r2SCAN+rVV10 predicts that RhGeTe₄ (Cmc2₁, No. 36) has a formation enthalpy of -0.22 eV/atom. r²SCAN gives AgSc(CO₃)₂ (C2/c, No. 15) a C46 of -4.2 GPa. r²SCAN predicts that RbHg₂InF₈ (P1̄, No. 2) has a ΔE_hull of 64 meV atom⁻¹, a cohesive energy of 3.14 eV/atom, a density of 6.17 g/cm3 and an E_form (SOC) of -2.201 eV/atom. r2SCAN+rVV10 gives C₁₂H₁₁N₃O₂ (P1̄, No. 2) an average Bader charge of C of 0.26 e, an average Bader charge of H of 0.11 e, an average Bader charge of O of -1.02 e and an average Bader charge of N of -0.76 e. r²SCAN gives CsCl-type PuRu a N(EF) with SOC of 1.61 per eV per atom. r2SCAN+rVV10 predicts that Ba₄Fe₃Se₁₀ (P2₁/c, No. 14) has a C11 of 58.4 GPa, a C12 of 36.0 GPa, a C13 of 25.7 GPa, a C22 of 58.8 GPa, a C23 of 25.3 GPa and a C33 of 76.8 GPa. r²SCAN gives SrEuH₂Cl₂ (P4mm, No. 99) a shear modulus of 27.5 GPa, an E-modulus of 68.2 GPa, a Poisson's ratio ν of 0.24, a density of 4.53 g/cm3, a bulk modulus under hydrostatic loading of 43.7 GPa and a universal anisotropy of 0.25. r²SCAN gives Ag₂Ga₂Bi (I4/mmm, No. 139) a perceptual lightness L* of 90, a CIELAB a* (+ red, − green) of 1, a b* value of 0.00 and a C*ab of 1.